Computed values

At the HSE06-D3(BJ)//r2SCAN+rVV10 level, the reaction O-H* + MoF6 → O-MoF5* + HF at a full inhibitor layer of butylphosphonic acid (bound by BuPO3H2 + OH* → PC4H10O3* + H2O; 5.4 per nm²) on amorphous Al2O3 with 7.2 OH per nm² (1.11 nm² cell) (remark: not checked against measurements; from a constrained structure, not a true saddle; one patch of a glass that a learned potential made; the reference layer relaxed to a lower form; the slab has a lower form) shows a shift of the transition-state energy by the inhibitor, inhibited less uninhibited surface, each at its best site of 5.66 eV.

According to rev-vdW-DF2//r2SCAN+rVV10, the reaction Ru(tmm)(CO)3 → Ru(tmm)(CO)2* + CO (Ru(tmm)(CO)3 = tricarbonyl(trimethylenemethane)ruthenium) at a full inhibitor layer of 3-hexyne (bound by hexyne + H* → C6H11*; 2.7 per nm²) on amorphous MoO3 with 4.1 OH per nm² (a model of molybdenum's native oxide) (1.46 nm² cell) (remark: not checked against measurements; an unconfirmed saddle; one patch of a glass that a learned potential made) has a shift of the transition-state energy by the inhibitor, inhibited less uninhibited surface, each at its best site of 0.69 eV.

According to optB88-vdW//r2SCAN+rVV10, the reaction MoO2Cl2 → MoO2Cl* + Cl* at a full inhibitor layer of butanethiol (bound by BuSH + F* → C4H9S* + HF; 4.2 per nm²), less one molecule per cell, on amorphous HfO$_2$ with a surface F density of 6.7 nm⁻² (1.19 nm² periodic slab model) (remark: not checked against measurements; an unconfirmed saddle; one patch of a glass that a learned potential made; the slab has a lower form) has a shift of the transition-state energy by the inhibitor, inhibited less uninhibited surface, each at its best site of 0.79 eV.